Simulation summary

rhombohedral BiAlO3 in R3c, +2.4% biaxial strain in the (11-20) plane / HSE06+BSE / refractive index at 589 nm with excitons: 2.481
RbPSe₃ in Immm, orthorhombic / optB88-vdW / formation energy: -0.59 eV/atom